Computed values

NiFeS4 (space group P21/c), (010) surface by DFT (r2SCAN) => adsorption energy of whole CH4 in r2SCAN -0.09 eV